## In-Ga-Zn oxide (amorphous, 1:3:6 metal atomic ratio), O atom (of a hydroxyl; neighbours Ga at 1.85 Å (which has 5 O), Ga at 2.04 Å (5 O); H at 0.982 Å; 0.98 Å from the defect) at interstitial H (charge +1; as a hydroxyl; nearest metals Zn at 2.4 Å, Ga at 2.4 Å, Ga at 2.5 Å, Ga at 2.5 Å and Zn at 2.6 Å)
HSE06 on r2SCAN geometries results
remark: such values missed their lab check; a learned potential made the glass; includes a lasting rearrangement of the glass
¹⁷O quadrupolar coupling constant C_Q: 6.77 MHz
asymmetry parameter η of the electric field gradient tensor: 0.58